Computed values

tetragonal In₂GaP₃ (100) surface in I4̄m2, 4.0 Å thick film by GGA-PBE (remark: doubtful: it includes the strain energy of another functional's geometry) -> surface energy 0.5 J/m²
hexagonal NbC (112̄0) surface in P6₃/mmc, 4.7 Å thick film by GGA-PBE -> work function 4.1 eV [measured: NbC (Fm-3m): work function = 3.8 eV]
theta-Al2O3 in C2/m, (100) surface, 11.5 Å film by PBEsol+D3(BJ) -> calculated band gap 4.3 eV [measured: bulk Al2O3 (θ, C2/m): band gap = 7.4 eV]
Ba3Zr2Nb2O12 in R-3m by GGA-PBEsol -> density 5.907 g/cm³, mean distance to the nearest neighbour 2.155 Å, lattice constant a 5.801 Å, lattice constant c 28.14 Å, mean distance from Ba to its 12 nearest neighbours 2.885 Å
diamond cubic Si in Fd-3m, (111) surface, 6.3 Å film, hydrogen-capped by GGA-PBEsol -> electron affinity 3.6 eV
cubic SnPbZr₆O₈F₁₂ in F4̄3m by GGA-PBEsol -> density 6.328 g/cm³, mean distance to the nearest neighbour 2.176 Å, lattice constant a 10.89 Å, mean distance from Pb to its 4 nearest neighbours 2.535 Å, mean distance from Sn to its 4 nearest neighbours 2.497 Å
trigonal BeBr₂ in P3₁21, B(Be), 1 of 9 replaced by HSE06@PBE -> calculated gap between filled and empty levels 2.642 eV, net spin moment of the cell 1 μB, largest spin moment on one atom 0.167 μB
cuprostibite (Cu₂Sb), (001) face, 18.5 Å thick film by GGA-PBE -> work function 4.4 eV
TiS2 in Pca21, (110) surface, 12.7 Å film by PET-MAD-S 1.6 (machine-learned potential) -> surface energy 0.3 J/m²
hexagonal NaAuTe (112̄0) surface in P6₃/mmc, 4.7 Å thick film by MS2 (remark: doubtful: it includes the strain energy of another functional's geometry) -> surface energy 0.3 J/m²
trigonal SbAlSe₃ in P3m1 by PBE+D3(BJ) (remark: doubtful) -> static permittivity 21
monoclinic HfZr₂TiS₄O₄ in C2 by r²SCAN (remark: doubtful: it includes the strain energy of another functional's geometry) -> energy of formation -2.4 eV per atom
tetragonal LiCuO in I4/mmm, Na(Li), 1 of 12 replaced by GGA-PBEsol (remark: doubtful: it includes the strain energy of another functional's geometry) -> substitution energy 1.0 eV
tetragonal TiBrCl (100) surface in P4/nmm, 11.5 Å thick film by GGA-PBE -> largest spin moment on one atom 1.677 μB
trigonal SrPb₂MgNb₂O₉ in P3̄m1 by HSEsol (remark: doubtful: it includes the strain energy of another functional's geometry) -> energy of mixing from Sr3MgNb2O9 and Pb3MgNb2O9 in the P-3m1 structure -1.726 meV/atom
monoclinic FePS₃ in C2/m, freestanding sheet, 2-layer slab by DFT-LDA -> net moment 0.7 μB per atom